Simulation summary

| Crystal | Symmetry | Case | Theory | Remark | Result | measured |
|---|---|---|---|---|---|---|
| LaMgGaTe4 | I222, No. 23 | - | r2SCAN+rVV10 | - | mean atomic volume 31.6 Å³/atom | - |
| ZnBe3MoN4 | R3m | - | r²SCAN | - | shear modulus G 140 GPa; elastic modulus (E) 351 GPa | - |
| Ti4FeC3 | Pmma, No. 51 | no spin | r²SCAN | - | mass density 5.19 g/cc; cohesion energy 6.42 eV atom⁻¹; DOS at the Fermi level 0.32 per eV per atom | - |
| wurtzite ZnSe | - | - | HSE06 | - | formation enthalpy -0.87 eV atom⁻¹ | ZnSe (F-43m): formation enthalpy = -163 kJ/mol, or -0.8447 eV/atom (298 K) |
| KTlGe2Te3 | P213 | - | HSE06 | - | computed energy band gap 1.67 eV | - |
| La3Si3Sb | Cmcm, No. 63 | - | r²SCAN | - | mean atomic volume 27.1 Å³/atom | - |
| GaV4S8 | F-43m, No. 216 | - | PBEsol | - | mass density 4.10 g/cc; E_compound − E_competing phases 8 meV per atom; DOS at the Fermi level 0.63 per eV per atom | - |
| AuGeNbO5 | P21/c, No. 14 | - | r²SCAN | - | mean atomic volume 11.4 Å³/atom | - |
| BaV3NS4 | P21, No. 4 | - | HSE06 | - | formation enthalpy -1.53 eV atom⁻¹ | - |
| Cu3MgSi4O12 | P2/m | - | r2SCAN+U | - | incompressibility 46 GPa | - |
| Sc16IrZnGa6Al8 | Fm-3m, No. 225 | - | r²SCAN | - | total magnetic moment per atom 0.00 μB/atom | - |
| La2Ni2Se5 | Cmc21, No. 36 | - | r2SCAN+rVV10 | - | mass density 6.40 g/cc; E_compound − E_competing phases 82 meV per atom; cohesion energy 4.92 eV atom⁻¹ | - |
| CaSeO3 | R3c, No. 161 | - | r2SCAN+U | - | formation enthalpy -2.04 eV atom⁻¹ | - |
| CaPtH6 | F-43m, No. 216 | - | r²SCAN | - | mean ΔE for complete H2 loss 0.62 eV per molecule; total releasable H2 content by weight 2.51 % | - |
| Cs2HgS2 | C2/m | - | HSE06 | - | computed minimum direct band gap 3.30 eV; computed electronic band gap Eg with SOC included 3.12 eV | - |
| TaMo2C2 | C2/m, No. 12 | no spin | r²SCAN | - | mass density 11.02 g/cc; cohesion energy 7.22 eV atom⁻¹; DOS at the Fermi level 0.392 per eV per atom | - |
| ordered In0.6Ga0.4Sb | C2, No. 5 | - | r2SCAN+rVV10 | - | mean atomic volume 32.0 Å³/atom | - |
| ScGaHfO5 | C2/m, No. 12 | - | r²SCAN | - | total magnetic moment per atom 0.00 μB/atom | - |
| PbCrO4 | Pnma | (210) surface, no spin | r2SCAN+rVV10 | may be polar | surface energy γ 0.96 J/m^2 | - |
| Mg2MnNi2Ga | C2 | - | r²SCAN | - | mean atomic volume 14.6 Å³/atom | - |
| Cu2AlS3 | Cc, No. 9 | - | PBEsol+DMFT at 600 K with a fixed double counting, paramagnetic | - | gap in the paramagnetic DMFT spectral function 0.0 eV; m*/m_band (DMFT) 1.03; electronic specific heat coefficient γ per formula unit from dynamical mean-field theory 7.8 mJ/(mol K²); largest DMFT instantaneous on-site magnetic moment (z component) 0.45 μ_B; largest screened local moment along one axis from paramagnetic DMFT 0.04 μ_B | - |
| WCr3Pt4 | C2/m, No. 12 | - | r²SCAN | - | incompressibility 196 GPa | - |
| AuGaSiF6 | R3m, No. 160 | - | r²SCAN | - | computed minimum direct band gap 3.86 eV | - |
| FeIn2Si | P21/m, No. 11 | no spin | r²SCAN | - | formation enthalpy -0.12 eV atom⁻¹ | - |
| AgMn4AsTe3 | Pmm2, No. 25 | - | r2SCAN+rVV10 | - | mass density 5.61 g/cc; E_compound − E_competing phases 97 meV per atom; cohesion energy 3.45 eV atom⁻¹ | - |
| Sc4Pt5Si3 | Pm, No. 6 | - | r²SCAN | - | total magnetic moment per atom 0.00 μB/atom | - |
| Cs9TaAs8I6 | P4, No. 75 | - | r2SCAN+rVV10 | - | formation enthalpy -1.09 eV atom⁻¹ | - |
| SrNiAlSi2 | R-3m, No. 166 | - | r²SCAN | - | mass density 4.07 g/cc; cohesion energy 4.42 eV atom⁻¹; DOS at the Fermi level 0.351 per eV per atom | - |
| Fe7CoAlSn | R3m, No. 160 | - | r²SCAN | - | formation enthalpy -0.05 eV atom⁻¹ | - |
| Fe3Co2Ga3 | R3m | - | PBEsol+DMFT at 600 K with a fixed double counting | - | magnetic-ion contribution to the states at the poorer edge of the DMFT gap (0 if there is no gap or a wide band sets it) 0.00 %; DMFT lasting moment m averaged over the Fe sites 1.43 μ_B | - |
| Fe2Ga2VO8 | P21/m, No. 11 | - | r2SCAN+U | - | mass density 4.88 g/cc; E_compound − E_competing phases 28 meV per atom | - |
| Mg7FeV6O14 | P-1, No. 2 | - | r2SCAN+U | - | total magnetic moment per atom 0.00 μB/atom | - |